DFT results

Crystal  Space group  System  Method  Remark  Result
CoIrZr2  R-3m, rhombohedral  sheared by +2.25% between the [110] and [001] axes  MACE-MPA-0 (machine-learned potential)  -  total energy per atom referenced to zero strain 1.184 meV atom⁻¹; shear stress 0.971 GPa
PbAuSeF  P4/nmm, tetragonal  -  DFT (r2SCAN)  -  conduction-band effective mass 0.36 m₀
RuGe  P6/mmm, hexagonal  fixed FeGe cell  AM05  -  density of states N(E) averaged over approximately EF ± 0.2 eV 1.269 states/eV per atom; spin polarization near the Fermi level -5.51 %; maximum site-projected spin moment 0.257 μB
HfPd  P4/nmm  -  PET-MAD-S 1.6 (machine-learned potential)  -  single-crystal elastic constant C44 57.60 GPa; Poisson's ratio (Voigt–Reuss–Hill average) 0.338; longitudinal sound velocity vl (polycrystalline) 3.651 km s⁻¹; polycrystalline transverse sound velocity 1.808 km s⁻¹; elastic Debye temperature θD 229.3 K
carbon dioxide (CO2)  Pbcn, orthorhombic  -  r²SCAN+D3(BJ)  -  conduction-band effective mass 0.71 m₀
Hg3MgSeTe3  P3m1, trigonal  -  DFT (r2SCAN)  -  cell volume per atom 33.7 Å^3/atom
MgCd3S2Te2  Pmm2, orthorhombic  +0.8% equibiaxial strain in (100)  BLYP+D3  -  cell volume per atom 29.4 Å^3/atom
Ag2Au5Mn  I4/mmm, tetragonal  -  DFT (PBEsol)  -  bulk modulus B0 152 GPa
Y2Ba2O5  P21/c, monoclinic  -  SevenNet-l3i5 (machine-learned potential)  -  bulk modulus B0 43 GPa
WNb  Cmme  -  DFT (PBEsol)  -  cell volume per atom 16.5 Å^3/atom
ordered Sn0.5Ge0.5Pb2  P-3m1, trigonal  under 3 GPa  DFT (r2SCAN)  -  density of states N(E) averaged over approximately EF ± 0.4 eV 0.227 states/eV per atom
ZrICl  P1, triclinic  Cm ordered phase  RPA@r²SCAN  -  energy per atom referenced to the C2/m atomic arrangement 33.11 meV atom⁻¹
Zn8AlGa  C2/m  -1.5% biaxial strain in the (001) plane  r²SCAN-L  -  density of states N(E) averaged over approximately EF ± 0.2 eV 0.301 states/eV per atom
Al2GaScN4  P1, triclinic  -  hybrid DFT (HSE06)  -  density 4.035 g/cc; mean nearest-neighbour distance 1.917 Å; a-axis length 6.036 Å; b-axis length 6.044 Å; length of lattice vector c 6.469 Å
Co2RuTa  I4/mmm, tetragonal  +1.6% (001) biaxial strain, out-of-plane dimension fixed  mBEEF  -  density of states N(E) averaged over approximately EF ± 0.2 eV 0.728 states/eV per atom; mean Fermi speed 3.247 10⁵ m/s
CaFeSi2  Cmcm  -  PBEsol+DMFT  -  largest long-lived d-shell local moment in the paramagnetic state 0.556 μB; largest instantaneous d-shell moment m_inst 1.721 μB; quasi-particle mass in units of the bare band mass 1.530
C16H6S6  C2/c, monoclinic  under 1 GPa  HSE06+D3(BJ)  -  conduction-band effective mass 2.52 m₀
Pd2Pt13  P-1  -  PET-OMat-S (machine-learned potential)  -  lowest zone-centre optic mode frequency (negative when imaginary) 70.82 cm-1
Zn3Co2Ti  Cmmm, orthorhombic  fixed MnCo2Zn3 cell  BEEF-vdW  -  density of states N(E) averaged over approximately EF ± 0.2 eV 0.803 states/eV per atom
PdCo4Ni  P3m1, trigonal  fixed PtCo4Pd cell  DFT (PBEsol)  doubtful  MCA energy (positive for easy-axis anisotropy) 0.077 meV atom⁻¹; MCA energy density (+ easy axis, − easy plane) 1.013 MJ/m³
Y2CoPdC  P4/mmm  +2% biaxial strain in the (001) plane  DFT (r2SCAN)  -  cell volume per atom 18.2 Å^3/atom
Ni6Co3Cu5  Cm, monoclinic  -  DFT (PBEsol)  -  calculated band-gap energy 0.00 eV
UCsO3Br  P21/m, monoclinic  ε_[010] = +2%, uniaxial  DFT (r2SCAN)  -  total (electronic + ionic) dielectric constant 10.0
Zn2SnCdTe4  I-4, tetragonal  -  PET-MAD-S 1.6 (machine-learned potential)  -  cell volume per atom 34.0 Å^3/atom
C16H12O2  P21, monoclinic  -  HSE06+D3  -  mean distance d_avg of the 2 nearest atoms from the O site 1.369 Å
PtIn4  Im-3m  -  DFT (r2SCAN)  -  bulk modulus B0 72 GPa
C10H12O8  P-1, triclinic  under 1.5 GPa  rVV10  doubtful  conduction-band effective mass 4.51 m₀
Cd4SnSe4Te  R3m, rhombohedral  +2.4% equibiaxial strain in (0001)  PET-MAD-S 1.6 (machine-learned potential)  -  cell volume per atom 25.4 Å^3/atom
VNiSc2O6  R3, rhombohedral  -  r²SCAN+rVV10  -  net magnetic moment μ 0.30 μB per atom
CrCs2Br6  Fm-3m, cubic  ε_[110] = +1%, uniaxial  MS-B86bl  -  net magnetic moment μ 0.26 μB per atom
Au5Fe  C2/m, monoclinic  -  DFT (r2SCAN)  -  net magnetic moment μ 0.55 μB per atom
Zn4ScHf  P63mc, hexagonal  -  hybrid DFT (HSE06)  -  calculated band-gap energy 0.00 eV